Rb5ClI4(001) slab (Immm), slab thickness = 12.7 Å
functional: DFT-r2SCAN
specific surface energy: 0.20 J m-2

Mg3Y3CuZn2 (P-62m), (10-10) surface, 12.8 Å film
functional: DFT-r2SCAN
specific surface energy: 1.31 J m-2